Task: estimate the r2SCAN result for Hf4Fe2In3Sn2 [P2/m].
Answer: mean atomic volume 20.1 A^3/atom

Task: estimate the spin-polarised G0W0@r2SCAN result for Fe₂CaSrO₄ [I4/mmm, No. 139] (start: r²SCAN).
Answer: E(lowest empty d) − E_CBM (G0W0, r2SCAN starting point) 1.07 eV

Q: What does r2SCAN+rVV10 give for Zn₄Pt₄Ba [I4/m, No. 87] (spin-unpolarized)?
A: The ΔEf is -0.54 eV atom⁻¹.

Task: estimate the HSE06 result for CaBaP₂O₆ [P312, No. 149].
Answer: theoretical smallest valence-to-conduction band separation at the same k-point 6.94 eV

Task: estimate the PBE result for AuSiP [R3m, No. 160].
Answer: ΔEf -0.22 eV atom⁻¹

Q: What does r2SCAN+rVV10 give for TaPb7S2 [P-6m2]?
A: The magnetic moment per atom is 0.00 Bohr magnetons per atom.

Task: estimate the r2SCAN+rVV10 result for CaSn2I6 [R-3m].
Answer: ΔEf -0.96 eV atom⁻¹

Q: What does r2SCAN give for Sr2La3Sb3As [P63/mcm]?
A: The D_calc is 5.83 g/cm^3, the cohesive energy is 4.28 eV atom⁻¹ and the electronic DOS g(EF) is 0.686 per eV per atom.